DFT results

A C atom (in C3H10N, which has no bond to the surface; bonded to 3 H and C) of reacted HNEtMe (turned into C3H10N (with H from the slab, with no bond to the surface)) on silanol-terminated α-quartz SiO₂(0001) slab (geminal SiOH: 9.7 nm⁻²) (adsorbed at a surface density of 0.70 × 10¹⁴ per cm²) was studied in r2SCAN on r2SCAN+rVV10 geometries (remark: other products may be lower), where its Bader charge of C (ground state) equals 0.07 e, its Bader charge of C (with the core hole, counting its charge) equals -1.11 e and its adsorbate's gain of Bader electrons with the core hole (which overstates the charge transfer) equals 0.06.